Simulation summary

Compound	Case	Method	Remark	Binding-energy shift of the N 1s photoelectron peak relative to the N site bonded to 2 C and Zr in the gas-phase TDMAZ precursor [eV]
α-cristobalite SiO2(101) with 4.9 single silanols per nm²	N atom (in C8H26N4Zr; bonded to H, 2 C and Zr) of reacted Zr(NMe2)4 (turned into C8H26N4Zr (with H2 from the slab, on O)), coverage 0.61 per nm²	PBEsol ΔSCF on r2SCAN+rVV10 geometries	not checked against measurements; other products may be lower	2.69